First-principles data

| crystal | space group | theory | atomic volume [Å^3/atom] |
|---|---|---|---|
| V2ReAl | P42/mmc | DFT-r2SCAN | 13.8 |